HSE06 run on Ti6TaAlC4 (P-6m2), neutral O interstitial, 48-atom cell finished: electronic DOS in a window of about ±0.4 eV centered on the Fermi energy = 0.319 states/eV per atom
r2SCAN run on GeSi15 (No. 146), neutral Si vacancy (V_Si) (site 1 of 7), 32-atom cell finished: electronic DOS in a window of about ±0.4 eV centered on the Fermi energy = 0.166 states/eV per atom
r2SCAN+D3(BJ)-ATM run on CHfNZr (No. 156) finished: electronic DOS in a window of about ±0.4 eV centered on the Fermi energy = 0.216 states/eV per atom
r2SCAN+rVV10 run on Fe4MnNi15 (No. 123) finished: electronic DOS in a window of about ±0.4 eV centered on the Fermi energy = 0.566 states/eV per atom, spin polarization P close to the Fermi level = -47.66 %, maximum spin magnetic moment on a single atom = 3.624 Bohr magnetons
r2SCAN+SOC run on CGe7Si4 (No. 8) finished: electronic DOS in a window of about ±0.4 eV centered on the Fermi energy = 0.065 states/eV per atom
HISS run on AgAu6Sn (No. 187), neutral native Ag interstitial (Ag_i), 24-atom cell finished: electronic DOS in a window of about ±0.4 eV centered on the Fermi energy = 0.211 states/eV per atom
r2SCAN+D3(BJ)-ATM run on BRu2Si2Y2 (No. 12) finished: electronic DOS in a window of about ±0.4 eV centered on the Fermi energy = 0.391 states/eV per atom
r2SCAN run on Sc5Te3 (No. 162) finished: electronic DOS in a window of about ±0.4 eV centered on the Fermi energy = 0.810 states/eV per atom
MGGAC run on CrRu2Sn (No. 166), Cr-site Fe (Fe_Cr), 1 in 8 (remark: doubtful: the average over energy may be far from the value at the Fermi level itself, and can even change the other way) finished: electronic DOS in a window of about ±0.4 eV centered on the Fermi energy = 0.274 states/eV per atom
BEEF-vdW run on MgPd2Ga (Fm-3m) finished: electronic DOS in a window of about ±0.4 eV centered on the Fermi energy = 0.403 states/eV per atom
HSE06 run on Ba2PtGa (R3m), neutral Ga vacancy, 28-atom cell finished: electronic DOS in a window of about ±0.4 eV centered on the Fermi energy = 0.744 states/eV per atom
HSE06+D3(BJ) run on 1T-S2Ta, S-site O (O_S), 5.56% O (remark: doubtful: the cells may differ in a second way, such as a distortion that only some of them made, so their differences needn't come from the stated change) finished: electronic DOS in a window of about ±0.4 eV centered on the Fermi energy = 0.281 states/eV per atom